PBE+D3(BJ) run on NbMo3Se8 [Pmm2], +3% uniaxial strain along [001], other dimensions held finished: density of states within about 0.4 eV of the Fermi level = 0.271 states/eV per atom, energy relative to the unstrained cell = 8.966 meV/atom, uniaxial stress, positive in tension = 4.877 GPa
LDA run on trigonal Sn4Ge7Si [#156], +1.6% equibiaxial strain in (0001) finished: density of states within about 0.4 eV of the Fermi level = 0.141 states/eV per atom, mean in-plane stress, positive in tension = 2.025 GPa
r2SCAN run on monoclinic PdCrO2 [#12], +3% uniaxial deformation along [010] (remark: doubtful: the average over energy may be far from the value at the Fermi level itself, and can even change the other way) finished: density of states within about 0.4 eV of the Fermi level = 0.173 states/eV per atom
PBEsol run on Sb [I41/amd] finished: density of states within about 0.4 eV of the Fermi level = 0.527 states/eV per atom
WC run on Ta3TiSi8 [C222], -2.4% uniaxial strain along [010] finished: density of states within about 0.4 eV of the Fermi level = 0.306 states/eV per atom, energy relative to the unstrained cell = 8.469 meV/atom, uniaxial stress, positive in tension = -8.373 GPa
r2SCAN run on β-CuPd (remark: doubtful) finished: density of states within about 0.4 eV of the Fermi level = 0.596 states/eV per atom
MS2 run on hexagonal HfMn6Sn6 [#191], spin polarization neglected (remark: doubtful) finished: density of states within about 0.4 eV of the Fermi level = 1.210 states/eV per atom
r2SCAN run on orthorhombic Ti3NbSi8 [#38] finished: density of states within about 0.4 eV of the Fermi level = 0.311 states/eV per atom